Calculated properties

Calculations on CoFeTa4 in No. 97 with DFT (r2SCAN) yield a lattice constant a of 6.043 Å, a lattice constant c of 5.052 Å, a density of 15.09 g/cm³, a mean distance to the nearest neighbour of 2.569 Å and a shortest distance between two atoms of 2.526 Å.